crystal & space group & system & theory & result \\
\hline
tetragonal Ru6NbTi5 & I4/mmm & - & vdW-DF-C09 & density of states N(E) averaged over approximately E_F ± 0.4 eV 0.532 states/eV per atom \\
CsKGe2I6 & R3m & - & PBEsol & electron effective mass m* 0.20 m_e \\
tetragonal ScYN2(110) slab & P4/mmm & 11.8 Å film & PBE & mean nearest-neighbour (NN) spacing 2.282 Å; slab thickness between the outermost nuclei 9.543 Å; min. internuclear distance 2.164 Å \\
triclinic Sn3GeS6Se2 & P1 & - & PBEsol & enthalpy of formation -0.31 eV/atom \\